DFT results

* K2In2I5Br in P1, No. 1: HSE06 formation energy referenced to the R3 phases of KInI3 and KInBr3 3.606 meV per atom